Calculated properties

formula & symmetry & functional & mean bond length between the In site and its 6 nearest neighbours [Å] \\
\hline
AuIn & P2$_1$/m & DFT-PBEsol & 2.888 \\